Sc2NiGe in P21/m | r2SCAN+rVV10 | D$_{calc}$: 5.21 g/cm³ | decomposition energy ΔE$_d$ (compound minus competing phases): 38 meV/atom | atomization energy per atom: 5.10 eV per atom | total density of states (TDOS) at E$_F$: 0.17 per eV per atom
NbIr5 in Cmmm, (131) surface | DFT-r2SCAN | surface energy σ: 2.62 J m-2
(10$\bar{1}$4)-oriented rhombohedral TaNbC$_2$ surface in R$\bar{3}$m, rhombohedral | DFT-r2SCAN | CO adsorption energy (r2SCAN): -0.835 eV
orthorhombic TbPdSn in Pnma, orthorhombic | DFT-r2SCAN (remark: 4f moments left out) | magnetic moment: 0.00 μB per atom
FePt5 in Cmmm, (131) surface | DFT-r2SCAN (remark: on (131), with the saddle 0.72 eV below the gas) | r2SCAN E$_{act}$ for surface dissociation of H$_2$S (gas-phase initial state): 0.00 eV
Y5AsSe4 in Immm | DFT-r2SCAN | D$_{calc}$: 5.77 g/cm³ | decomposition energy ΔE$_d$ (compound minus competing phases): 7 meV/atom | atomization energy per atom: 5.36 eV per atom | total density of states (TDOS) at E$_F$: 0.45 per eV per atom
tetragonal Li$_4$CuAgGe$_2$ in I$\bar{4}$2d, tetragonal | r2SCAN+rVV10 | D$_{calc}$: 5.17 g/cm³ | decomposition energy ΔE$_d$ (compound minus competing phases): 3 meV/atom | atomization energy per atom: 3.05 eV per atom | total density of states (TDOS) at E$_F$: 0.28 per eV per atom
monoclinic SrAs$_2$O$_4$ in C2/m, monoclinic | r2SCAN+rVV10 | D$_{calc}$: 4.20 g/cm³ | decomposition energy ΔE$_d$ (compound minus competing phases): 60 meV/atom | atomization energy per atom: 4.70 eV per atom
triclinic Al$_{15}$Sn$_8$WO$_{32}$ in P1, triclinic | DFT-r2SCAN (remark: the magnetic order is undecided) | magnetic moment: 0.02 μB per atom
(110)-oriented tetragonal Ta$_5$Ga$_3$ surface in I4/mcm, tetragonal, slab: large | DFT-r2SCAN | DFT-r2SCAN adsorption energy of atomic hydrogen: -1.141 eV
Ba4SrZr5O15 in R-3m, (01-18) surface | DFT-r2SCAN | surface energy σ: 1.26 J m-2
TiNb4C4 in C2/m | DFT-r2SCAN | bulk modulus B: 245 GPa
YbAu2In in Fm-3m, (111) surface | DFT-PBEsol (remark: perhaps lowered by a distortion) | surface energy σ: 1.04 J m-2
orthorhombic Ca$_3$Ni$_4$Ge$_4$ in Immm, orthorhombic | DFT-r2SCAN | bulk modulus B: 95 GPa
(111)-oriented orthorhombic Sc$_2$SbS surface in Pnma, orthorhombic | r2SCAN+rVV10 | WF: 2.98 eV
(001)-oriented monoclinic Hf$_8$C$_3$N$_4$ surface in C2/m, monoclinic | DFT-r2SCAN | r2SCAN-calculated energy of nondissociative adsorption of H$_2$: -0.19 eV
cubic HfCu$_4$Au in F$\bar{4}$3m, cubic | DFT-r2SCAN | rigidity modulus: 78 GPa | Young's modulus: 204 GPa
monoclinic CaMg$_6$Ga$_2$ in C2/m, monoclinic | DFT-r2SCAN | magnetic moment: 0.00 μB per atom
triclinic Bi$_{14}$MoO$_{24}$ in P1, triclinic | an optimally tuned hybrid (PBE-based) | tuned fraction of short-range exact exchange: 19.2 % | spread of the Wannier function used for tuning: 1.45 Å²
TlHf3N2 in P63/mmc | DFT-r2SCAN | average volume per atom: 15.1 Å³ per atom
tetragonal BeHgSi$_2$P$_4$ in I$\bar{4}$, tetragonal | the study of doping limits (r2SCAN, against HSE06's band edges) | CBM energy minus n-type Fermi-level pinning energy: 0.36 eV | p-type doping limit relative to the valence band maximum: 0.50 eV
orthorhombic BaMgO$_2$ in Cmcm, orthorhombic | DFT-r2SCAN | rigidity modulus: 45 GPa | Young's modulus: 117 GPa
monoclinic Na$_4$HgSe$_3$ in Cc, monoclinic | G0W0 with spin-orbit coupling | computed energy band gap: 2.87 eV
orthorhombic Y$_2$GaTe in Cmcm, orthorhombic | DFT-r2SCAN | average volume per atom: 26.5 Å³ per atom
monoclinic CuAlP$_2$S$_6$ in P2$_1$, monoclinic | r2SCAN+rVV10 | rigidity modulus: 24 GPa | Young's modulus: 59 GPa
Zr$_2$PbC MAX phase | DFT-r2SCAN | elongation of the crystal's equilibrium form: 1.09 | flatness of the Wulff construction: 1 | surface area fraction of the dominant form on the equilibrium crystal shape: 40 % | area-averaged γ of the equilibrium crystal shape (ECS): 1.58 J m-2 | formation energy at a particle size of 5 nm: -0.561 eV per atom | equilibrium morphology sphericity: 0.94
TaPd12Sn3 in Im-3m, (111) surface | RPBE | H adsorption energy (RPBE): -0.46 eV
monoclinic CdZn$_2$Te$_3$ in Cc, monoclinic | DFT-r2SCAN | D$_{calc}$: 5.66 g/cm³ | decomposition energy ΔE$_d$ (compound minus competing phases): 6 meV/atom | atomization energy per atom: 2.36 eV per atom
(100)-oriented monoclinic CoGa$_3$(NO$_2$)$_4$(NO$_3$)$_{16}$ surface in C2, monoclinic, ISPIN = 1 | r2SCAN+rVV10 | surface energy σ: 0.18 J m-2
tetragonal Sc$_6$Co$_5$ in I4/mmm, tetragonal | DFT-PBEsol | bulk modulus B: 102 GPa
monoclinic Ag$_2$Zn(SCN)$_4$ in C2/c, monoclinic | r2SCAN+rVV10 | heat of formation: 0.10 eV per atom
orthorhombic SrPdCd$_2$ in Cmcm, orthorhombic, neutral strontium vacancy defect (VSr), Sr-rich growth conditions | DFT-r2SCAN | formation energy E$_f$: 2.52 eV